trigonal LaFeN2 (No. 152), (01-12) facet, terminated by N over N and FeN; DFT (r2SCAN); surface formation energy: 1.34 J m⁻²
monoclinic TmMoO4F (No. 12); r2SCAN with HSE06 band edges (remark: only lower bounds); p-type pinning energy E_pin(p) − E_VBM: 2.79 eV
zinc blende indium(III) phosphide, carbon-for-phosphorus substitution; hybrid DFT (HSE06); trap level E_t − E_v (0/−): 0.04 eV; trap depth E_c − E_t (0/−): 1.37 eV [experiment: InP (F-43m): defect level above the valence band = 41.3 meV (for C, acceptor, P site), defect level above the valence band = 43 meV, or 0.043 eV (for C, acceptor, photoluminescence)]
rhombohedral InS (indium monosulfide) (No. 160), arsenic-for-sulfur substitution, site 3a at 0 0 0.5, in the growth that favours it most; r2SCAN+rVV10 with HSE06 band edges; energy of defect formation with the Fermi level at the gap centre: 0.97 eV
monoclinic SbAs3Te6 (No. 11), (10-3) facet, terminated by Te over AsTe, Sb, a half layer of Te and 2 Te and, on the other side, terminated by a half layer of Te over Te, Te and As; r2SCAN+rVV10; γ_avg: 0.21 J m⁻²; average of the principal surface stresses (mean of both faces, tension positive): 0.1 N/m
Ruddlesden–Popper Li2La2Ti3O10, (103) facet, terminated by a half layer of TiO over O, from the bulk band edges; hybrid DFT (HSE06); VBM depth below vacuum: 6.77 eV
trigonal V2C (divanadium carbide) (No. 164), vanadium vacancy hopping, path: the easiest; r2SCAN on a learned potential's paths; migration energy: 2.12 eV
monoclinic CaZn3O4 (No. 8), oxygen vacancy, site 2a at 0.31 0 0.29; r2SCAN with HSE06 band edges (remark: further charges may be stable); trap level E_t − E_v (2+/0): 2.52 eV; trap depth E_c − E_t (2+/0): 0.50 eV
AgCuGa2O4 (P-6m2), interstitial O; r2SCAN with HSE06 band edges; number of unpaired electrons per defect of charge +1: 1; number of unpaired electrons per defect of charge 0: 2
orthorhombic Sc2RhB6 (No. 55), Rh/Sc site exchange, charge: 0; DFT (r2SCAN); formation energy of a close antisite pair: 3.42 eV
Ti3VN4 (Cmmm), (110) surface, ending in half a plane of Ti over 2 N; DFT (r2SCAN); direction-averaged surface stress (tensile positive): 0.3 N/m
orthorhombic GeS (Pnma), O on S's site, in the growth that favours it most; r2SCAN+rVV10 with HSE06 band edges; energy of defect formation with the Fermi level at the gap centre: 0.85 eV
rhombohedral SrCa8As6 (No. 148), interstitial strontium; r2SCAN+rVV10 with HSE06 band edges (remark: further charges may be stable); trap level E_t − E_v (2+/+): 1.81 eV; trap depth E_c − E_t (2+/+): 0.24 eV; trap level E_t − E_v (+/0): 1.99 eV; trap depth E_c − E_t (+/0): 0.06 eV
Mg4TeSe2S (P-4m2), F on Te's site; r2SCAN+rVV10 with HSE06 band edges; trap level E_t − E_v (+/0): 1.73 eV; trap depth E_c − E_t (+/0): 1.13 eV; trap level E_t − E_v (0/−): 2.36 eV; trap depth E_c − E_t (0/−): 0.50 eV
Hf3O3N2 (Cm), Mn on Hf's site, site 2a at 0.73 0 0.88; r2SCAN with HSE06 band edges; zero-phonon transition energy for hole capture by the q = -2 defect: 2.64 eV; relaxation energy E_rel (hole capture, initial charge -2): 0.94 eV; mean phonon energy of the q → q + 1 hole-capture transition with q = -2: 58 meV; lower limit on the Huang–Rhys factor for hole capture by a center of charge -2: 16.1; classical barrier for nonradiative hole capture in charge state -2: 0.77 eV; emission maximum assuming radiative hole capture by a center of charge -2: 1.70 eV
BaCa2Se3 (P-3m1), (10-11) surface, ending in half a plane of Se over Ca, Se and Ba, from the bulk band edges; hybrid DFT (HSE06); VBM depth below vacuum: 5.31 eV